Calculated properties

Cr2LiF6 (space group P1) was studied in r2SCAN meta-GGA, where its cell volume per atom equals 11.7 Å³/atom.